DFT results

| compound | space group | case | theory | remark | result |
|---|---|---|---|---|---|
| Sb-doped m-Hf0.5Zr0.5O2 (P21/c), 12.5 cat% Sb, with 3.12% compensating O vacancies | - | unstressed, disorder represented by a single Hf14Zr14Sb4O62 quasirandom cell | r2SCAN+rVV10 | - | density 7.679 g/cm³; effective polar phonon frequency 318 cm-1 |
| solid Ta(tBu-amd)2(NtBu)F | - | molecular solid, space group P21/c, 4 f.u. per primitive cell, ordered approximation to the disordered crystal | rev-vdW-DF2 | - | density 1.436 g/cm³; lattice constant along the unique axis 10.117 Å |
| N-substituted o-HfO2 (Pca2₁, polar) with N on 3.12% of anion sites and compensating vacancies on 1.56% of O sites | - | variable-cell relaxation to zero stress, Hf32O61N2 supercell | r2SCAN+rVV10 | - | density 10.493 g/cm³; effective polar phonon frequency 314 cm-1 |
| zirconium-doped wurtzite AlN (6.25% of the cation sites) with 2.08% compensating cation vacancies | - | (0001)-oriented film at +3% biaxial strain, single Al44Zr3N48 special quasirandom structure | r2SCAN+rVV10 | - | density 3.346 g/cm³; effective polar phonon frequency (perpendicular to c) 608 cm-1; effective polar phonon frequency (along c) 495 cm-1 |
| tetragonal (P42/nmc) ZrO2 with Gd on 6.25% of the cation sites and compensating vacancies on 1.56% of the O sites | - | clamped to the polar phase's (001) plane at +3% biaxial strain, in its own lowest orientation, one quasi-random Zr30Gd2O63 cell | r2SCAN+rVV10 | the tetragonal cell is distorted, and is tetragonal only on average | density 5.835 g/cm³; effective polar phonon frequency 258 cm-1 |
| ZrO2:Er (Pca2₁, 6.25% cation-site substitution, 1.56% of O sites vacant for charge balance) | - | (111)-oriented film at +2% biaxial strain, single Zr30Er2O63 special quasirandom structure | r2SCAN+rVV10 | - | density 6.055 g/cm³; effective polar phonon frequency 270 cm-1 |
| TiSi (titanium silicide) | Pnma, orthorhombic | O atoms randomly occupying interstitial sites, concentration of 6.2 per 100 host sites | DFT-PBEsol | - | density 4.28 g/cm³; volume change from the perfect crystal with as many sites (uncertain by 0.5 points or more) 4.2 % |
| solid Ga(dmap)2(Me) | - | molecular crystal, space group P-1, 2 formula units per primitive cell | rev-vdW-DF2 | - | density 1.340 g/cm³; lowest optical phonon wavenumber at Γ 31 cm-1 |